{"compound": "BaSrNiWO6", "space_group": "F-43m", "method": "PBEsol+U", "net moment [μB/atom]": 0.20}
{"compound": "Hf3ZrO8", "space_group": "P-42m", "method": "LDA", "computed band gap [eV]": 4.34}